{"compound": "Cs2TeCl4F2", "space_group": "I4/mmm", "method": "r²SCAN+rVV10", "calculated minimum direct band gap [eV]": 3.17, "calculated energy gap including spin-orbit interaction [eV]": 2.73}
{"compound": "NbMn2B4", "space_group": "Immm", "method": "r²SCAN", "local magnetic moment on Mn [μ_B]": 2.37}
{"compound": "ordered Hf₀.₂Zr₀.₈N", "space_group": "I4/m, No. 87", "method": "r²SCAN", "shear modulus of elasticity [GPa]": 157, "modulus of elasticity [GPa]": 393, "Poisson ratio (ν)": 0.25, "mass density [g/cm^3]": 8.51, "bulk modulus of elasticity [GPa]": 267, "elastic anisotropy (universal index)": 0.39}
{"compound": "Ca6VN5", "space_group": "P63/mcm", "method": "r²SCAN", "principal component of the electric field gradient at the calcium site [×10²¹ V/m²]": 3.22, "quadrupole asymmetry parameter for calcium": 0.18, "magnitude of C_Q(Ca) [MHz]": 3.18, "Ca NQR frequency ν_NQR (highest line) [MHz]": 0.678, "principal component of the electric field gradient at the vanadium site [×10²¹ V/m²]": 14.3, "quadrupole asymmetry parameter for vanadium": 0.00}